{"formula": "Ag2Hg2TiS4", "sg": "I-42m", "xc": "GGA-PBEsol", "density ρ [g/cm³]": 6.823, "mean nearest-neighbour distance [Å]": 2.448, "unit-cell edge length a [Å]": 6.609, "c lattice constant [Å]": 8.837, "average of the 4 shortest interatomic distances from the Hg site [Å]": 2.703}
{"formula": "Ba2Pd6SiAs", "sg": "R-3m", "xc": "r²SCAN", "density ρ [g/cm³]": 7.905, "mean nearest-neighbour distance [Å]": 2.588, "unit-cell edge length a [Å]": 6.712, "c lattice constant [Å]": 16.41, "average of the 6 shortest interatomic distances from the Si site [Å]": 2.415}
{"formula": "Hf2Nb2Ge3", "sg": "R-3m", "xc": "r²SCAN", "density ρ [g/cm³]": 9.258, "mean nearest-neighbour distance [Å]": 2.630, "unit-cell edge length a [Å]": 4.008, "c lattice constant [Å]": 29.42, "average of the 6 shortest interatomic distances from the Hf site [Å]": 2.740}
{"formula": "In6TeSe2S3", "sg": "P3m1", "xc": "HSE06+D3", "density ρ [g/cm³]": 5.020, "mean nearest-neighbour distance [Å]": 2.613, "unit-cell edge length a [Å]": 3.997, "c lattice constant [Å]": 25.60, "average of the 4 shortest interatomic distances from the In site [Å]": 2.657}
{"formula": "AlGaB4", "sg": "Fmm2", "xc": "r²SCAN", "density ρ [g/cm³]": 4.327, "mean nearest-neighbour distance [Å]": 1.966, "unit-cell edge length a [Å]": 6.060, "unit-cell parameter b [Å]": 10.48, "c lattice constant [Å]": 13.53}
{"formula": "Ca2ZnAsSb", "sg": "Cmc21", "xc": "HSE", "density ρ [g/cm³]": 4.404, "mean nearest-neighbour distance [Å]": 2.799, "unit-cell edge length a [Å]": 4.381, "unit-cell parameter b [Å]": 16.98, "c lattice constant [Å]": 6.940, "mean radius of the first coordination shell around the calcium site [Å]": 3.321}
{"formula": "P", "sg": "Pa-3", "case": "at 4.5 GPa", "xc": "r2SCAN+D3(BJ)", "density ρ [g/cm³]": 3.795, "mean nearest-neighbour distance [Å]": 2.384, "shortest P–neighbor distance in the first coordination shell [Å]": 2.384, "maximum distance from P to its first-shell neighbors [Å]": 2.384, "dilatation ΔV/V [%]": -61.29, "lab value": "P (yellow (white) phosphorus, I-43m) at ambient pressure: density 1.82 g/cm³ (293 K)"}
{"formula": "Ba2CoSeO6", "sg": "Fm-3m", "xc": "r²SCAN", "density ρ [g/cm³]": 6.677, "mean nearest-neighbour distance [Å]": 2.065, "unit-cell edge length a [Å]": 7.968, "average of the 6 shortest interatomic distances from the Co site [Å]": 2.148}
{"formula": "Ag7Au2Sn3", "sg": "P3m1", "xc": "GGA-PBEsol", "density ρ [g/cm³]": 11.09, "mean nearest-neighbour distance [Å]": 2.889, "unit-cell edge length a [Å]": 3.028, "c lattice constant [Å]": 28.39, "mean radius of the first coordination shell around the gold site [Å]": 2.937}
{"formula": "ScCsTe2O8", "sg": "P-3m1", "xc": "HSE", "density ρ [g/cm³]": 3.656, "mean nearest-neighbour distance [Å]": 1.955, "unit-cell edge length a [Å]": 5.814, "c lattice constant [Å]": 8.705, "average of the 4 shortest interatomic distances from the Te site [Å]": 1.798}
{"formula": "HfSnPtTe6", "sg": "Cm", "xc": "r²SCAN", "density ρ [g/cm³]": 7.240, "mean nearest-neighbour distance [Å]": 2.799, "unit-cell edge length a [Å]": 15.82, "unit-cell parameter b [Å]": 4.051, "c lattice constant [Å]": 9.458, "lattice parameter β (conventional cell) [°]": 107.9}
{"formula": "HfVO4", "sg": "P-421m", "xc": "r²SCAN", "density ρ [g/cm³]": 7.339, "mean nearest-neighbour distance [Å]": 1.947, "unit-cell edge length a [Å]": 4.666, "c lattice constant [Å]": 6.099, "average of the 6 shortest interatomic distances from the V site [Å]": 1.941}
{"formula": "Cd7S5Se2", "sg": "C2/m", "xc": "r²SCAN", "density ρ [g/cm³]": 6.224, "mean nearest-neighbour distance [Å]": 2.709, "unit-cell edge length a [Å]": 17.01, "unit-cell parameter b [Å]": 3.907, "c lattice constant [Å]": 9.570, "lattice parameter β (conventional cell) [°]": 112.0}
{"formula": "Sn2C11Si", "sg": "R3m", "xc": "r²SCAN", "density ρ [g/cm³]": 5.237, "mean nearest-neighbour distance [Å]": 1.687, "unit-cell edge length a [Å]": 2.723, "c lattice constant [Å]": 58.92, "average of the 4 shortest interatomic distances from the C site [Å]": 1.671}
{"formula": "AuS2TaO7", "sg": "Cmcm", "xc": "r2SCAN+D3(BJ)", "density ρ [g/cm³]": 6.128, "mean nearest-neighbour distance [Å]": 1.689, "unit-cell edge length a [Å]": 10.49, "unit-cell parameter b [Å]": 7.987, "c lattice constant [Å]": 7.165, "average of the 4 shortest interatomic distances from the Au site [Å]": 2.428}
{"formula": "Lu2S2Te", "sg": "P-3m1", "xc": "GGA-PBEsol", "density ρ [g/cm³]": 7.383, "mean nearest-neighbour distance [Å]": 2.729, "unit-cell edge length a [Å]": 4.332, "c lattice constant [Å]": 7.496, "average of the 4 shortest interatomic distances from the Lu site [Å]": 2.642}
{"formula": "TaWV2GeSi", "sg": "Pm", "xc": "r²SCAN", "density ρ [g/cm³]": 10.89, "mean nearest-neighbour distance [Å]": 2.510, "unit-cell edge length a [Å]": 6.355, "unit-cell parameter b [Å]": 3.990, "c lattice constant [Å]": 6.827, "lattice parameter β (conventional cell) [°]": 90.03}
{"formula": "IrGa", "sg": "P63/mmc", "xc": "r²SCAN", "density ρ [g/cm³]": 13.69, "mean nearest-neighbour distance [Å]": 2.514, "unit-cell edge length a [Å]": 3.534, "c lattice constant [Å]": 5.876, "average of the 6 shortest interatomic distances from the Ga site [Å]": 2.514}
{"formula": "BaSn6", "sg": "Cmcm", "xc": "r²SCAN", "density ρ [g/cm³]": 5.884, "mean nearest-neighbour distance [Å]": 2.981, "unit-cell edge length a [Å]": 4.634, "unit-cell parameter b [Å]": 14.45, "c lattice constant [Å]": 14.32, "average of the 4 shortest interatomic distances from the Sn site [Å]": 2.926}
{"formula": "IrCr2PO8", "sg": "Cmmm", "xc": "r²SCAN", "remark": "doubtful", "density ρ [g/cm³]": 6.735, "mean nearest-neighbour distance [Å]": 1.800, "unit-cell edge length a [Å]": 6.187, "unit-cell parameter b [Å]": 6.247, "c lattice constant [Å]": 5.808, "average of the 6 shortest interatomic distances from the P site [Å]": 1.720}
{"formula": "fcc Au", "case": "+2.4% uniaxial strain along [110]", "xc": "r²SCAN", "density ρ [g/cm³]": 18.63, "maximum distance from Au to its first-shell neighbors [Å]": 2.988, "lab value": "unstrained Au (native gold, Fm-3m): density 19.3 g/cm³"}
{"formula": "SrCaLa2Ag2S6", "sg": "Pm", "xc": "HSE", "density ρ [g/cm³]": 4.603, "mean nearest-neighbour distance [Å]": 2.705, "unit-cell edge length a [Å]": 8.413, "unit-cell parameter b [Å]": 4.012, "c lattice constant [Å]": 8.879, "lattice parameter β (conventional cell) [°]": 101.7}
{"formula": "Sr2TiNbO6", "sg": "I4/m", "xc": "r²SCAN", "density ρ [g/cm³]": 5.449, "mean nearest-neighbour distance [Å]": 2.125, "unit-cell edge length a [Å]": 5.611, "c lattice constant [Å]": 7.976, "average of the 6 shortest interatomic distances from the Ti site [Å]": 1.982}
{"formula": "LiTaO2", "sg": "P3m1", "case": "P3m1 order with 25% unlike pairs", "xc": "r²SCAN", "density ρ [g/cm³]": 9.533, "mean nearest-neighbour distance [Å]": 2.050, "unit-cell edge length a [Å]": 2.916, "c lattice constant [Å]": 20.81}